DFT results

[PET-OMat-S (machine-learned potential)] cobalt copper silicide CoCuSi2 in Pmn21, #31 (remark: doubtful: it relaxed to a cell whose proportions differ from the given one's by over 8%): min. optical phonon freq. at Γ (imag. as negative) = 132.1 1/cm
[PW91] (001)-oriented rutile titanium(IV) oxide surface, 4.4 Å slab: E_vac − E_CBM = 3.9 eV [experimental value: TiO2 (rutile, P42/mnm): electron affinity 3.9 eV (approximate)]